DFT results

According to r2SCAN + Boltzmann transport with a constant relaxation time, orthorhombic LaZn2 (space group No. 74) (r2SCAN cell and atomic positions, with b > c > a) (remark: this method missed its lab check on Hall coefficients for a constant mean free path) has an ordinary weak-field Hall coefficient at 295 K (negative if electron-like) (field along a) of 0.399 ×10⁻¹⁰ m³/C, an ordinary weak-field Hall coefficient at 295 K (negative if electron-like) (field along b) of -2.00 ×10⁻¹⁰ m³/C, an ordinary weak-field Hall coefficient at 295 K (negative if electron-like) (field along c) of 3.39 ×10⁻¹⁰ m³/C and an ordinary weak-field Hall coefficient at 295 K (negative if electron-like) (averaged over directions) of 0.598 ×10⁻¹⁰ m³/C.

At the LAK + Boltzmann transport with a constant mean free path level, ZrNiAl-type RuScSi (r2SCAN-relaxed structure) (remark: the same calculation in r2SCAN missed its lab check; the mean Hall coefficient's sign depends on the scattering that is assumed; so anisotropic that a polycrystal's value can lie far from the mean) shows an ordinary weak-field Hall coefficient at 295 K (negative if electron-like) (field along a) of 0.297 ×10⁻¹⁰ m³/C, an ordinary weak-field Hall coefficient at 295 K (negative if electron-like) (field along c) of 3.69 ×10⁻¹⁰ m³/C and an ordinary weak-field Hall coefficient at 295 K (negative if electron-like) (averaged over directions) of 1.43 ×10⁻¹⁰ m³/C.

According to LAK + Boltzmann transport with a constant mean free path, Ti3Pt5 (space group Ibam) (r2SCAN structure, axes a < c < b) (remark: the same calculation in r2SCAN missed its lab check) has an ordinary weak-field Hall coefficient at 295 K (negative if electron-like) (field along a) of -0.074 ×10⁻¹⁰ m³/C, an ordinary weak-field Hall coefficient at 295 K (negative if electron-like) (field along b) of 1.51 ×10⁻¹⁰ m³/C, an ordinary weak-field Hall coefficient at 295 K (negative if electron-like) (field along c) of 3.12 ×10⁻¹⁰ m³/C and an ordinary weak-field Hall coefficient at 295 K (negative if electron-like) (averaged over directions) of 1.52 ×10⁻¹⁰ m³/C.

According to LAK + Boltzmann transport with a constant relaxation time, Li3Tl (space group Fm-3m) (r2SCAN structure) (remark: the same calculation in r2SCAN missed its lab check on Hall coefficients for a constant mean free path) has an ordinary weak-field Hall coefficient at 295 K (negative if electron-like) of 1.14 ×10⁻¹⁰ m³/C.